compound  system  method  remark  shortest O-Al bond distance [Å]  largest bonded O–Al distance [Å]  H···A distance as acceptor A in O–H···A [Å]
amorphous Al2O3 with 7.2 OH per nm²  surface O atom (bonded to 3 Al; accepting an H bond from O; 2.9 Å below the adsorbate-free surface's top heavy atom) beside intact adsorbed AlHMe2, coverage 0.90 per nm²  r2SCAN+rVV10  one small patch, and a learned potential made the glass; the surface is metastable, as it has a lower form; a bond of the surface opens  1.77  1.92  1.64